At the transition-state theory on r²SCAN+rVV10 level, HfCl4 adsorbed on a full inhibitor layer of butanal (bound by butanal → C4H8O*; 0.9 per nm²) on amorphous Si3N4 with 4.3 NH2 and 4.3 NH per 100 Å² of surface (1.16 nm² cell) (remark: not checked against measurements; one patch of a glass that a learned potential made; the slab has a lower form; with estimated vibrations) shows an Arrhenius activation energy E_a,des for desorption of the intact molecule, T = 250 °C of 1.92 eV, a log10(ν_des / s⁻¹) for desorption of the intact molecule at 250 °C of 18.8, a log10 of the first-order rate constant for molecular desorption in s⁻¹ at 150 °C of -4.1, a log10 of the first-order rate constant for molecular desorption in s⁻¹ at 250 °C of 0.3 and a log10 of the first-order rate constant for molecular desorption in s⁻¹ at 350 °C of 3.3.
At the transition-state theory on optB88-vdW//r²SCAN+rVV10 level, tricarbonyl(1,3-cyclohexadiene)ruthenium adsorbed on amorphous TiO2 surface with an OH density of 4.1 nm⁻² (1.46 nm² cell) (remark: not checked against measurements; one patch of a glass that a learned potential made) shows an Arrhenius activation energy E_a,des for desorption of the intact molecule, T = 250 °C of 1.01 eV, a log10 of the first-order rate constant for molecular desorption in s⁻¹ at 150 °C of 6.0, a log10 of the first-order rate constant for molecular desorption in s⁻¹ at 250 °C of 8.4, a log10 of the first-order rate constant for molecular desorption in s⁻¹ at 350 °C of 9.9 and a log10 of the first-order rate constant for molecular desorption in s⁻¹ at 450 °C of 11.0.